First-principles data

At the DD-RSH-CAM level, a Cl atom occupying a F lattice site (Cl_F) in FH2ORb [Pnma] (substituted fraction x = 1/8) shows a calculated largest eigenvalue gap in the neighborhood of the Fermi level of 10.17 eV and a calculated E_gap (HOMO-LUMO) of 10.17 eV. According to DFT (PBEsol), a neutral Pb interstitial in PbSe2 [Pnnm] (24-atom cell) has a calculated largest eigenvalue gap in the neighborhood of the Fermi level of 0.602 eV and a calculated E_gap (HOMO-LUMO) of 0.602 eV. At the BEEF-vdW level, Ge7Si5Sn2 [I-4m2] shows a calculated largest eigenvalue gap in the neighborhood of the Fermi level of 0.272 eV and a calculated E_gap (HOMO-LUMO) of 0.272 eV. According to MN12-SX, Cl6K2SbTl [R3] has a calculated largest eigenvalue gap in the neighborhood of the Fermi level of 3.527 eV and a calculated E_gap (HOMO-LUMO) of 3.527 eV.